Computed values

formula; symmetry; functional; theoretical band gap [eV]
Ca4N2Se; No. 63; PBEsol; 0.86
ZrNi2Sb2; I4/mmm; HSE06; 0.00